First-principles data

HSE06 run on monoclinic HfO2, O-site C adjacent to an O vacancy, lowest-energy configuration for each charge state (remark: not checked against measurements) finished: formation energy relative to the unstrained crystal at -1.5% hydrostatic volume strain, charge -2, Fermi energy at the valence band edge = 139 meV, formation energy relative to the unstrained crystal at +1.5% hydrostatic volume strain, charge -2, Fermi energy at the valence band edge = -105 meV, formation enthalpy change of the defect in charge state -2 with -2% equibiaxial strain in the (001) plane, Fermi energy at the valence-band edge = 290 meV, formation enthalpy change of the defect in charge state -2 with +2% equibiaxial strain in the (001) plane, Fermi energy at the valence-band edge = -238 meV, formation energy relative to the unstrained crystal at -1% strain under [100] uniaxial stress, charge -2, Fermi energy at the valence band edge = 130 meV, formation energy relative to the unstrained crystal at +1% strain under [100] uniaxial stress, charge -2, Fermi energy at the valence band edge = -127 meV